Simulation summary

Ag₃Li₄Sb₂ in #156 by DFT-r2SCAN -> V/N 18 Å3/atom
B₂NZr₂ in #166 by DFT-r2SCAN -> V/N 11 Å3/atom